DFT results

According to rev-vdW-DF2, cyclo[CHCHCHCHCHCHCHCH] adsorbed on Al/Cu-terminated η2-CuAl(001) (axes b < c < a) has a zero-point energy change on adsorption of 0.05 eV, a net Bader charge on the adsorbate of -1.37 e, a work function change on adsorption (one adsorbate per 1.23 nm²) of -0.05 eV and a highest harmonic wavenumber of the adsorbate of 3048 cm-1.